Computed values

Q: What does ωB97M-V without VV10//ωB97X-D3(BJ) give for gaseous Ti(vinyl)(NMe2)3 (name: tris(dimethylamido)(vinyl)titanium)?
A: The permanent dipole moment is 1.53 D.

Task: estimate the ωB97M-V without VV10//ωB97X-D3(BJ) result for gaseous InCl2(hfac) (name: dichloro(hexafluoroacetylacetonato)indium).
Answer: permanent dipole moment 2.05 D

Task: estimate the ωB97X-D3(BJ) result for gaseous W(SiH3)(OH)F4.
Answer: total dipole moment 0.93 D

Q: What does ωB97X-D3(BJ) give for gaseous SiHF2CH3?
A: The total dipole moment is 2.20 D.